Computed values

| crystal | case | functional | remark | result |
|---|---|---|---|---|
| amorphous indium gallium oxide with an atomic In:Ga ratio of 3:1 | O atom (bonded to 4 Ga at 1.91 to 2.05 Å), defect-free, melt-quenched sample 1 | r2SCAN | such values missed their lab check; a learned potential made the glass | ¹⁷O quadrupole coupling constant (C_Q) 2.63 MHz; η (EFG) 0.30 |
| reduced-density amorphous InGaZnO4 (ρ = 4.75 g cm⁻³) | O atom (bonded to 2 Ga and 1 Zn; 3.45 Å from the defect) at interstitial H (charge +1; as a hydroxyl; nearest metals Ga at 2.5 Å, Ga at 2.5 Å, Zn at 2.6 Å, In at 2.9 Å and In at 3.2 Å) | HSE06 on r2SCAN geometries | such values missed their lab check; a learned potential made the glass; the structure isn't a minimum in HSE06 | ¹⁷O quadrupole coupling constant (C_Q) 5.15 MHz |
| amorphous multicomponent oxide with In, Ga and Zn cations in a mole ratio of 2:1:1 | O atom (bonded to 4 In at 2.10 to 2.26 Å), defect-free, melt-quenched sample 5 | HSE06 on r2SCAN geometries | such values missed their lab check; a learned potential made the glass; the sign means little, as η is near 1 | ¹⁷O quadrupole coupling constant (C_Q) 1.97 MHz |
| Ga2O3 in the amorphous phase | O atom (bonded to 3 Ga at 1.83 to 2.11 Å), defect-free, melt-quenched sample 2 | HSE06 on r2SCAN geometries | such values missed their lab check; a learned potential made the glass | ¹⁷O quadrupole coupling constant (C_Q) -4.14 MHz |